Calculated properties

We ran PBEsol on cobalt metal (space group Fm-3m) (under uniaxial tension along [110], all other stress components relaxed) (remark: past the first instability in PBEsol) and found that its energy relative to the unstrained structure at 6.2% tensile strain is 30.3 meV per atom, its energy relative to the unstrained structure at 7.5% tensile strain is 40.6 meV per atom, its energy relative to the unstrained structure at 8.6% tensile strain is 50.0 meV per atom, its energy relative to the unstrained structure at 10% tensile strain is 61.7 meV per atom and its energy relative to the unstrained structure at 12.5% tensile strain is 79.7 meV per atom.